ScZr2P (Cmcm) by MS-PBEl (remark: doubtful: it includes the strain energy of another functional's geometry) => E$_f$ -0.83 eV per atom
KRbSe2O8F2 (P1) by SevenNet-l3i5 (machine-learned potential) => E$_f$ -0.86 eV per atom
Zr6Al2P (P-62m) by AM05 (remark: doubtful: it includes the strain energy of another functional's geometry) => E$_f$ -0.63 eV per atom
Ba2Ru2AsP (Imma) by PET-OMat-S (machine-learned potential) => E$_f$ -0.74 eV per atom
Ta$_6$WMo$_5$ (Immm) by GGA-PBEsol => E$_f$ -0.18 eV per atom
Ti5NbAl2C4 (P-3m1) by HSE => E$_f$ -0.91 eV per atom
Mo$_2$ReSSe$_5$ (Cm) by r²SCAN+D3(BJ) => E$_f$ -0.60 eV per atom
Ni3Ti-type ZrPt$_3$ by SG4 (remark: doubtful: it includes the strain energy of another functional's geometry) => E$_f$ -1.05 eV per atom [experimental value: formation enthalpy -552 kJ/mol (298 K)]
Mg$_2$Fe$_3$P (R$\bar{3}$m) by DFT-LDA (remark: not the ground state) => E$_f$ -0.30 eV per atom
Si8P7N (Cm) by GGA-PBEsol => E$_f$ -0.09 eV per atom
Y$_2$Fe$_3$Si (P6$_3$/mmc) by HSE (remark: doubtful: it includes the strain energy of another functional's geometry) => E$_f$ -0.09 eV per atom
Zr$_2$Nb$_2$Fe$_4$AsP$_3$ (Pm) by DFT-LDA (remark: doubtful: it includes the strain energy of another functional's geometry) => E$_f$ -1.06 eV per atom
ScAg$_3$Zn$_2$ (P6$_3$/mmc) by HSE (remark: doubtful: it includes the strain energy of another functional's geometry) => E$_f$ -0.15 eV per atom
C40 tantalum digermanide (P6$_4$22) by r²SCAN => E$_f$ -0.19 eV per atom
Sc$_4$PdGa$_3$ (P4/mmm) by PET-OMat-S (machine-learned potential) => E$_f$ -0.67 eV per atom
Ti2Cr2AlC3 (P63/mmc) by HSE (remark: doubtful) => E$_f$ -0.52 eV per atom
C$_2$SiGe$_5$ (Pm) by r²SCAN+rVV10 (remark: doubtful: it includes the strain energy of another functional's geometry) => E$_f$ 0.37 eV per atom
Hf$_4$Si$_3$Ge (Pm$\bar{3}$m) by GGA-PBEsol => E$_f$ -0.61 eV per atom
CaMgIn (Pnma) by r²SCAN => E$_f$ -0.41 eV per atom
Mg$_4$Au$_2$Sn (R$\bar{3}$m) by GGA-PBEsol => E$_f$ -0.39 eV per atom
CaLa2Pd2 (P4/mbm) by PET-OMAD-S (machine-learned potential) => E$_f$ -0.67 eV per atom
TaNb$_3$Mo$_4$ (P2/m) by PET-OMat-S (machine-learned potential) => E$_f$ -0.07 eV per atom
SrAu$_4$ZnIn (I$\bar{4}$m2) by PET-OMAD-S (machine-learned potential) => E$_f$ -0.44 eV per atom
TaMoSe$_4$ (Cm), sheet, 1-layer-thick film by GGA-PBEsol (remark: doubtful: it includes the strain energy of another functional's geometry) => E$_f$ -0.75 eV per atom
Ca$_2$LaYAl$_4$Si$_4$ (C2/m) by HSE => E$_f$ -0.51 eV per atom
Ti2Ge (P-62m) by SevenNet-l3i5 (machine-learned potential) => E$_f$ -0.63 eV per atom
K$_3$NaAg$_2$SbBi (Pm) by HSE => E$_f$ -0.41 eV per atom
Fe$_3$Co$_5$Pd$_2$ (P3m1) by HSE => E$_f$ -0.10 eV per atom
SrZrN$_2$ (Imma) by r²SCAN-L (remark: doubtful: it includes the strain energy of another functional's geometry) => E$_f$ -1.27 eV per atom
Mg4La2PtAg (Amm2) by r²SCAN+SOC (remark: doubtful: it includes the strain energy of another functional's geometry) => E$_f$ -0.48 eV per atom
InSn (I41/amd) by GGA-PBEsol => E$_f$ -0.01 eV per atom
Cd$_4$HgTe$_5$ (I$\bar{4}$m2) by r²SCAN+D3(BJ)-ATM (remark: doubtful: it includes the strain energy of another functional's geometry) => E$_f$ -0.46 eV per atom